DFT results

## BiO(NO3) (space group Aem2), conduction electrons
r2SCAN+SOC results
Seebeck coefficient at 600 K (doping 1e+18 per cm³): -692 μV/K
Seebeck coefficient at 600 K (doping 1e+19 per cm³): -494 μV/K
Seebeck coefficient at 600 K (doping 1e+20 per cm³): -296 μV/K
Seebeck coefficient at 600 K (doping 1e+21 per cm³): -105 μV/K

## Pb4Zr3TiO12 (space group I4mm), p-type carriers
r2SCAN+SOC results
Seebeck coefficient at 600 K (doping 1e+18 per cm³): 596 μV/K
Seebeck coefficient at 600 K (doping 1e+19 per cm³): 399 μV/K
Seebeck coefficient at 600 K (doping 1e+20 per cm³): 209 μV/K
Seebeck coefficient at 600 K (doping 1e+21 per cm³): 69 μV/K

## Ba3MgPtO6 (space group R-3c), p-type carriers
r2SCAN+SOC results
remark: The holes are so heavy that they may hop rather than move in bands, which the calculation assumes
Seebeck coefficient at 600 K (doping 1e+18 per cm³): 773 μV/K
Seebeck coefficient at 600 K (doping 1e+19 per cm³): 575 μV/K
Seebeck coefficient at 600 K (doping 1e+20 per cm³): 376 μV/K
Seebeck coefficient at 600 K (doping 1e+21 per cm³): 174 μV/K

## LiSrAs (space group Pnma), electrons
r2SCAN+SOC results
Seebeck coefficient at 600 K (doping 1e+18 per cm³): -589 μV/K
Seebeck coefficient at 600 K (doping 1e+19 per cm³): -393 μV/K
Seebeck coefficient at 600 K (doping 1e+20 per cm³): -218 μV/K
Seebeck coefficient at 600 K (doping 1e+21 per cm³): -91 μV/K

## BaGeOF4 (space group Pbcm), p-type carriers
r2SCAN+SOC results
Seebeck coefficient at 600 K (doping 1e+18 per cm³): 750 μV/K
Seebeck coefficient at 600 K (doping 1e+19 per cm³): 551 μV/K
Seebeck coefficient at 600 K (doping 1e+20 per cm³): 352 μV/K
Seebeck coefficient at 600 K (doping 1e+21 per cm³): 146 μV/K

## BaS4O13 (space group C2/c), p-type carriers
r2SCAN+SOC results
remark: The holes are so heavy that they may hop rather than move in bands, which the calculation assumes
Seebeck coefficient at 600 K (doping 1e+18 per cm³): 818 μV/K
Seebeck coefficient at 600 K (doping 1e+19 per cm³): 619 μV/K
Seebeck coefficient at 600 K (doping 1e+20 per cm³): 421 μV/K
Seebeck coefficient at 600 K (doping 1e+21 per cm³): 220 μV/K

## HgCdTeSe (space group R3m), electrons
HSE06+SOC results
Seebeck coefficient at 600 K (doping 1e+18 per cm³): -122 μV/K
Seebeck coefficient at 600 K (doping 1e+19 per cm³): -86 μV/K

## BaSn2F6 (space group C2/c), p-type carriers
HSE06+SOC results
Seebeck coefficient at 600 K (doping 1e+18 per cm³): 749 μV/K
Seebeck coefficient at 600 K (doping 1e+19 per cm³): 551 μV/K
Seebeck coefficient at 600 K (doping 1e+20 per cm³): 353 μV/K
Seebeck coefficient at 600 K (doping 1e+21 per cm³): 158 μV/K

## CaZn2As2 (space group P-3m1), p-type carriers
HSE06+SOC results
Seebeck coefficient at 600 K (doping 1e+18 per cm³): 493 μV/K
Seebeck coefficient at 600 K (doping 1e+19 per cm³): 301 μV/K
Seebeck coefficient at 600 K (doping 1e+20 per cm³): 139 μV/K

## AgGeSiP3 (space group Cm), conduction electrons
HSE06+SOC results
Seebeck coefficient at 600 K (doping 1e+18 per cm³): -180 μV/K
Seebeck coefficient at 600 K (doping 1e+19 per cm³): -344 μV/K
Seebeck coefficient at 600 K (doping 1e+20 per cm³): -205 μV/K
Seebeck coefficient at 600 K (doping 1e+21 per cm³): -85 μV/K

## BaCu4S3 (space group Cmcm), conduction electrons
r2SCAN+SOC results
remark: The undoped crystal's own electrons and holes change the coefficient by 10 μV/K or more up to 10¹⁸ per cm³ at 300 K, up to 10¹⁹ at 600 K and up to 10¹⁹ at 900 K, and the second set's often at heavier doping and lower temperature too. Those values hang on the gap, and on giving electrons and holes the same relaxation time. r2SCAN usually makes a gap too narrow. HSE06 gives these bands a gap of 0.88 eV
Seebeck coefficient at 600 K (doping 1e+18 per cm³): -61 μV/K
Seebeck coefficient at 600 K (doping 1e+19 per cm³): -186 μV/K
Seebeck coefficient at 600 K (doping 1e+20 per cm³): -99 μV/K

## Ba3ThSe7 (space group Imm2), p-type carriers
HSE06+SOC results
Seebeck coefficient at 600 K (doping 1e+18 per cm³): 680 μV/K
Seebeck coefficient at 600 K (doping 1e+19 per cm³): 482 μV/K
Seebeck coefficient at 600 K (doping 1e+20 per cm³): 289 μV/K
Seebeck coefficient at 600 K (doping 1e+21 per cm³): 113 μV/K

## ZnIn2GeN4 (space group I-42m), p-type carriers
r2SCAN+SOC results
remark: The undoped crystal's own electrons and holes change the coefficient by 10 μV/K or more up to 10¹⁹ per cm³ at 900 K, and the second set's often at heavier doping and lower temperature too. Those values hang on the gap, and on giving electrons and holes the same relaxation time. r2SCAN usually makes a gap too narrow. HSE06 gives these bands a gap of 1.54 eV
Seebeck coefficient at 600 K (doping 1e+18 per cm³): 743 μV/K
Seebeck coefficient at 600 K (doping 1e+19 per cm³): 550 μV/K
Seebeck coefficient at 600 K (doping 1e+20 per cm³): 355 μV/K
Seebeck coefficient at 600 K (doping 1e+21 per cm³): 179 μV/K

## wurtzite GaP (space group P63mc), p-type carriers
r2SCAN+SOC results
Seebeck coefficient at 600 K (doping 1e+18 per cm³): 581 μV/K
Seebeck coefficient at 600 K (doping 1e+19 per cm³): 384 μV/K
Seebeck coefficient at 600 K (doping 1e+20 per cm³): 199 μV/K
Seebeck coefficient at 600 K (doping 1e+21 per cm³): 73 μV/K

## Ti3Pd4Sb4 (space group I-42m), conduction electrons
r2SCAN+SOC results
remark: The undoped crystal's own electrons and holes change the coefficient by 10 μV/K or more up to 10¹⁸ per cm³ at 600 K and up to 10²⁰ at 900 K, and the second set's often at heavier doping and lower temperature too. Those values, of which some even have their sign reversed, hang on the gap, and on giving electrons and holes the same relaxation time
Seebeck coefficient at 600 K (doping 1e+18 per cm³): -519 μV/K
Seebeck coefficient at 600 K (doping 1e+19 per cm³): -534 μV/K
Seebeck coefficient at 600 K (doping 1e+20 per cm³): -342 μV/K
Seebeck coefficient at 600 K (doping 1e+21 per cm³): -164 μV/K

## Zn2InSbO6 (space group R3), conduction electrons
r2SCAN+SOC results
Seebeck coefficient at 600 K (doping 1e+18 per cm³): -396 μV/K
Seebeck coefficient at 600 K (doping 1e+19 per cm³): -206 μV/K
Seebeck coefficient at 600 K (doping 1e+20 per cm³): -67 μV/K